Simulation summary

At the B3LYP-D4/C-PCM level, the first transition state in the aqueous cleavage of the Al-O bond of AlF2(H2O)-OAl(OH)2(H2O) (a cluster model of Al2O3) by HF2⁻ (3 further explicit waters, etchant at 1 mol/L, a path on which the metal first binds the new group; at this point: Al-F forms and 2 H transfers) shows a d(Al–O) for the bond to the leaving group of 1.906 Å, an imag. freq. (abs. value) of 93 cm-1, an Al···F distance for the bond being formed of 2.601 Å and an angle between the incoming and leaving groups at the reaction center of 86 degrees.
At the ωB97X-D3(BJ) level, the reactant complex of the gas-phase ligand exchange Ni(dmap)2 + AlH3 → NiH(dmap) + AlH2(dmap) (singlet; dmap: 1-dimethylamino-2-propoxide) (remark: spin-contaminated) shows a d(Al–O) for the bond formed by the reaction of 1.85 Å and a Mayer bond order (MBO) of the Al–O bond created during the reaction of 0.62.
At the ωB97X-D3(BJ) level, the pre-reactive complex for gas-phase ligand exchange between Si(CH3)(OCH3)3 and Al(CH3)3 to form Si(CH3)2(OCH3)2 and Al(CH3O)(CH3)2 (singlet spin state) shows a d(Al–O) for the bond formed by the reaction of 2.01 Å and a Mayer bond order (MBO) of the Al–O bond created during the reaction of 0.39.